amorphous GaZnO_x (Ga/Zn = 5/1), O atom (neighbours Ga at 1.77 Å (which has 3 O), Ga at 1.89 Å (5 O); 2.58 Å from the defect) at an O vacancy holding one H (charge 0; as H on metal; the missing O was bonded to 3 Ga; nearest metals Ga at 1.7 Å, Ga at 1.8 Å, Ga at 2.4 Å, Ga at 3.4 Å and Ga at 3.7 Å) / HSE06 on r2SCAN geometries (remark: a learned potential made the glass; this form is never the stable one in HSE06) / net s spin on the atom (in its PAW sphere): 0.003 electrons / net p spin on the atom (in its PAW sphere): 0.114 electrons
TiSi2 (Fddd), C54 structure, axes b < a < c, in tension along [010], other stresses relaxed / PBEsol / true tensile stress (at 15% tensile strain): 27.8 GPa / true tensile stress (at 17.5% tensile strain): 28.9 GPa / true tensile stress (at 20% tensile strain): 29.0 GPa / true tensile stress (at 22.5% tensile strain): 28.3 GPa
silica (P3₁21), α-quartz phase, under uniaxial compressive stress along [101̄0] / r²SCAN / strain energy (at 0.8% compressive strain): 0.2 meV/atom / strain energy (at 2% compressive strain): 1.3 meV/atom / strain energy (at 4% compressive strain): 5.3 meV/atom / strain energy (at 6% compressive strain): 12.2 meV/atom / strain energy (at 8% compressive strain): 22.4 meV/atom / strain energy (at 10% compressive strain): 36.2 meV/atom
silicon carbide (P6₃mc), 4H polytype, [21̄1̄0] uniaxial compression, all other stress components zero / r²SCAN (remark: past the first instability in r2SCAN) / distance between the Si-C neighbours that the load stretches most (at 18% compressive strain): 1.845 Å / distance between the Si-C neighbours that the load stretches most (at 20% compressive strain): 1.842 Å / distance between the Si-C neighbours that the load stretches most (at 21% compressive strain): 1.841 Å / distance between the Si-C neighbours that the load stretches most (at 22% compressive strain): 1.845 Å
anatase TiO2 with 2 Al for Ti and 2 Ta for Ti in 8 formula units, lowest arrangement found, stress-free, space group C222, the ideal anatase cell's axes a ≤ b, single domain at 0 K and fixed strain / PBEsol (remark: the same calculation in r2SCAN+rVV10 missed its lab check) / mean static permittivity: 28.8 / static permittivity along a: 33.2 / static permittivity along b: 33.2 / static permittivity along c: 20.1
gaseous BMeF, name: fluoro(methyl)boron / ωB97X-D3(BJ) / B-C distance: 1.565 Å / B-F distance: 1.318 Å / C-B-F angle: 122 degrees
amorphous Al2O3 with 7.2 OH per nm², etch step HCl(g) → Cl (held as an anion, near the surface but with no covalent bond to it) + H (on 1 OH) (HCl splitting its H-Cl bond, starting over Al and O), 1.11 nm² cell / r2SCAN+rVV10 (remark: one patch of a glass that a learned potential made; the surface is metastable, as it has a lower form) / zero-point correction to the adsorption energy before reaction: 0.06 eV / zero-point correction to the reaction energy (from the separated reactants to the product): 0.14 eV
zincite (zinc oxide), Liᵢ defect / HSE06 + a hydrogenic model with r2SCAN's band mass (remark: a lower state may be missing; the host's gap may be too narrow; this method missed its lab check) / transition level above valence band (+1/0): 2.51 eV / transition level below conduction band (+1/0): 0.03 eV; vs measured: ZnO (P63mc): defect level below the conduction band = 0.05 eV (for Li, donor, interstitial)